First-principles data

According to SevenNet-0 (machine-learned potential), a (11-20)-oriented surface of Ga2Y (space group P6/mmm) (12.7 Å slab) has a surface energy σ of 1.1 J/m². According to r2SCAN, the (100) surface of CoAgSn2 (space group Pmn21) (5.8 Å film) (remark: doubtful: it includes the strain energy of another functional's geometry) has a surface energy σ of 0.9 J/m².